Calculated properties

[DFT-PBEsol] Zn4SSeTe2 (P3m1), (11-20) surface, 6.1 Å film: surface energy = 0.30 J/m²
[DFT-PBEsol] δ-AuSn(11-20), thickness t = 8.7 Å: surface energy = 0.78 J/m²
[DFT (LDA)] PbSiGe2(11-20) (R3m), thickness t = 6.3 Å (remark: doubtful: it includes the strain energy of another functional's geometry): surface energy = 0.61 J/m²
[DFT (r2SCAN)] CsCNS(100) (Pnma), thickness t = 11.9 Å: surface energy = 0.14 J/m²
[PET-MAD-S 1.6 (machine-learned potential)] B1 HfN(110), thickness t = 6.4 Å: surface energy = 2.85 J/m²
[DFT (LDA)] PdAu(11-20) (R-3m), thickness t = 7.0 Å: surface energy = 1.82 J/m²
[PET-OMat-S (machine-learned potential)] Y2GaInN4(11-20) (R-3m), thickness t = 6.7 Å: surface energy = 1.34 J/m²
[PET-OMAD-S (machine-learned potential)] LuNbO4 (I41/amd), (110) surface, 7.6 Å film: surface energy = 0.43 J/m²
[DFT (r2SCAN)] Cd2Hg3ZnTe6 (Cm), (010) surface, 20.2 Å film (remark: doubtful: it includes the strain energy of another functional's geometry): surface energy = 0.17 J/m²
[optB86b-vdW] W3Ge2Si4(100) (Fmm2), thickness t = 9.2 Å (remark: doubtful: it includes the strain energy of another functional's geometry): surface energy = 2.36 J/m²
[SevenNet-0 (machine-learned potential)] LiYGa4(11-20) (P-6m2), thickness t = 6.5 Å: surface energy = 0.80 J/m²
[LDA+U] TiO2(001) (Pnma), thickness t = 4.5 Å (remark: doubtful: it includes the strain energy of another functional's geometry): surface energy = 1.01 J/m² [measured: TiO2 (rutile, P42/mnm): mean surface energy 2.2 J/m² (calorimetry)]
[PET-OMat-S (machine-learned potential)] Ta2AsP(010) (Imm2), thickness t = 10.1 Å: surface energy = 2.46 J/m²
[DFT (r2SCAN)] MgCdSSe(11-20) (P3m1), thickness t = 6.3 Å (remark: doubtful: it includes the strain energy of another functional's geometry): surface energy = 0.49 J/m²
[PET-MAD-S 1.6 (machine-learned potential)] PtCuAl3(11-20) (P3m1), thickness t = 8.5 Å: surface energy = 1.40 J/m²
[PET-OMAD-S (machine-learned potential)] FeB-type TiB(001), thickness t = 6.8 Å: surface energy = 3.11 J/m²
[DFT (r2SCAN)] Pd(111), thickness t = 6.7 Å (remark: doubtful: it includes the strain energy of another functional's geometry): surface energy = 1.55 J/m² [measured: Pd (fcc, Fm-3m): mean surface energy 2.1 J/m²]
[MACE-MPA-0 (machine-learned potential)] low cristobalite (SiO2), (100) facet, thickness t = 7.5 Å: surface energy = 0.52 J/m² [measured: SiO2 (amorphous): mean surface energy 0.26 J/m² (296 K, total surface energy, anhydrous, heat of solution)]
[DFT-PBEsol] CdZnSSe(11-20) (P3m1), thickness t = 8.2 Å (remark: doubtful: it includes the strain energy of another functional's geometry): surface energy = 0.25 J/m²
[DFT (LDA)] Co2NiSi6 (Immm), (110) surface, 12.2 Å film: surface energy = 1.69 J/m²
[DFT-PBEsol] Ge3SSeTe (Cm), (010) surface, 7.9 Å film: surface energy = 0.30 J/m²
[PET-MAD-S 1.6 (machine-learned potential)] ThGeTe(100) (I4/mmm), thickness t = 8.3 Å (remark: doubtful: the cells may differ in a second way, such as a distortion that only some of them made, so their differences needn't come from the stated change): surface energy = 1.08 J/m²
[PET-OMat-S (machine-learned potential)] EuFe2As2 (I4/mmm), (101) surface, 7.4 Å film: surface energy = 1.08 J/m²
[PET-OMat-S (machine-learned potential)] CrGeTe2(001) (Pnnm), thickness t = 8.2 Å: surface energy = 0.29 J/m²